Q: What does r2SCAN meta-GGA give for Ca3MgPt8 (space group R3m, no. 160)?
A: The calculated E_gap with SO coupling is 0.00 eV.

Q: What does r2SCAN meta-GGA give for Pt6Ge5 (space group P2_1/m, no. 11)?
A: The calculated E_gap with SO coupling is 0.00 eV.

Task: estimate the r2SCAN meta-GGA result for RhIn8Bi2 (space group Cm, no. 8).
Answer: calculated E_gap with SO coupling 0.00 eV

Task: estimate the HSE06 hybrid DFT result for K4Ho3BiTe8 (space group R-3m, no. 166) (remark: 4f levels left out).
Answer: calculated E_gap with SO coupling 1.73 eV

Task: estimate the r2SCAN meta-GGA result for TiRuSb (space group Pnma, no. 62).
Answer: calculated E_gap with SO coupling 0.00 eV

Task: estimate the r2SCAN+rVV10 result for Y6PTe3S2 (space group C2/m, no. 12).
Answer: calculated E_gap with SO coupling 0.00 eV

Task: estimate the r2SCAN meta-GGA result for Ir2FeAl (space group P4/mmm, no. 123).
Answer: calculated E_gap with SO coupling 0.00 eV

Task: estimate the r2SCAN meta-GGA result for CoSn3 (space group Cmce, no. 64).
Answer: calculated E_gap with SO coupling 0.00 eV
When CoSn3 (phase not stated) is measured, the band gap is 0 eV (metallic, no gap).

Q: What does HSE06 hybrid DFT give for diindium selenide (In2Se) (space group Cmcm, no. 63)?
A: The calculated E_gap with SO coupling is 0.00 eV.

Task: estimate the r2SCAN meta-GGA result for Zr2AuZn (space group I4/mmm, no. 139).
Answer: calculated E_gap with SO coupling 0.00 eV

Task: estimate the r2SCAN+rVV10 result for TaSe3 (space group P21/m).
Answer: calculated E_gap with SO coupling 0.00 eV

Q: What does r2SCAN meta-GGA give for Ni5AuZn4 (space group P4/mmm, no. 123)?
A: The calculated E_gap with SO coupling is 0.00 eV.

Task: estimate the HSE06 hybrid DFT result for MgSnSb (space group P2_1/m, no. 11).
Answer: calculated E_gap with SO coupling 0.00 eV

Task: estimate the r2SCAN meta-GGA result for PbCm2Si2S8 (space group Cc, no. 9).
Answer: calculated E_gap with SO coupling 2.29 eV

Q: What does HSE06 hybrid DFT give for TlAgAuS2 (space group P2/c, no. 13)?
A: The calculated E_gap with SO coupling is 0.00 eV.

Q: What does r2SCAN meta-GGA give for Ba6Au5As (space group Immm)?
A: The calculated E_gap with SO coupling is 0.00 eV.